| formula | space group | case | method | remark | isotropic ⁸⁹Y hyperfine coupling a [MHz] | axial ⁸⁹Y hyperfine coupling b (A∥ = a + 2b) [MHz] |
|---|---|---|---|---|---|---|
| cubic Y2O3 | Ia-3 | Ca on Y's site, charge 0, spin 1/2, on the Y site with 6 O at a mean 2.28 Å, about C1 symmetry, nucleus: Y with 6 O at 2.22 to 2.31 Å, 2.3 Å from the atom with the most spin | DD-PBE0 on HSE06 geometries | a lower, rearranged state exists; the isotropic part lacks core polarization | 7.54 | -0.28 |